Computed values

Task: estimate the HSE06 with spin-orbit coupling result for ThNH in No. 216.
Answer: calculated energy gap 2.98 eV